Computed values

Zr₂GaN in R3m, no. 160 by r2SCAN -> DOS within ~0.2 eV of E_F 0.386 states/eV per atom, mean magnitude of the group velocity on the Fermi surface 4.645 10⁵ m/s